{"formula": "Ge2SiCN4O2", "sg": "P1, #1", "xc": "DFT-PBE", "hole mass (harmonic mean over directions) [m_e]": 1.552}
{"formula": "Y3ScGaInN6", "sg": "Cm, #8", "xc": "TPSS", "hole mass (harmonic mean over directions) [m_e]": 0.404}
{"formula": "2H-WSSe", "sg": "P63mc", "xc": "DFT (LDA)", "hole mass (harmonic mean over directions) [m_e]": 0.683}
{"formula": "BN (boron nitride)", "sg": "P-6m2, #187", "xc": "DFT (LDA)", "remark": "doubtful", "hole mass (harmonic mean over directions) [m_e]": 0.896}
{"formula": "GeWO5", "sg": "Cm, #8", "xc": "DFT-PBEsol", "remark": "doubtful", "hole mass (harmonic mean over directions) [m_e]": 3.108}
{"formula": "TiSiO4 (titanium orthosilicate)", "sg": "Pmn21, #31", "xc": "DFT-PBEsol", "hole mass (harmonic mean over directions) [m_e]": 1.719}
{"formula": "YInAl2O6", "sg": "R32, #155", "xc": "DFT-PBEsol", "hole mass (harmonic mean over directions) [m_e]": 0.743, "highest zone-centre vibration of the computed cell [cm⁻¹]": 741.9}
{"formula": "Sc4Au4SnGe3", "sg": "P-43m, #215", "xc": "SCAN", "hole mass (harmonic mean over directions) [m_e]": 0.229, "energy of mixing from ScAuSn and ScAuGe in the F-43m structure [meV/atom]": 10.91}
{"formula": "Bi2O2IBr", "sg": "Pmn21, #31", "xc": "DFT-r2SCAN", "remark": "doubtful", "hole mass (harmonic mean over directions) [m_e]": 1.491}
{"formula": "Cd6S5Se", "sg": "P1", "xc": "DFT-PBEsol", "hole mass (harmonic mean over directions) [m_e]": 0.291}
{"formula": "Ag4Al3GaO8", "sg": "R-3m, #166", "xc": "LAK", "hole mass (harmonic mean over directions) [m_e]": 0.835}
{"formula": "SnSiGe2O8", "sg": "C2", "xc": "r2SCAN+D3(BJ)", "hole mass (harmonic mean over directions) [m_e]": 3.156}
{"formula": "La3BiAl4O12", "sg": "Im-3m", "xc": "DFT-PBEsol", "remark": "doubtful", "hole mass (harmonic mean over directions) [m_e]": 1.482}
{"formula": "rock-salt calcium selenide", "xc": "DFT (LDA)", "hole mass (harmonic mean over directions) [m_e]": 0.354, "shear modulus (Hill average) [GPa]": 36.95, "Young's modulus (Hill average) [GPa]": 91.14, "elastic constant C11 [GPa]": 134.9, "elastic constant C12 [GPa]": 18.00, "elastic constant C44 [GPa]": 26.94}
{"formula": "Hf3ZrO8", "sg": "P1, #1", "xc": "r2SCAN+D3(BJ)-ATM", "hole mass (harmonic mean over directions) [m_e]": 1.921, "energy of mixing from ZrO2 and HfO2 in the Pca21 structure [meV/atom]": 0.109}
{"formula": "BiNbO4 (bismuth niobate)", "sg": "Pmn21, #31", "xc": "TPSS", "hole mass (harmonic mean over directions) [m_e]": 1.423}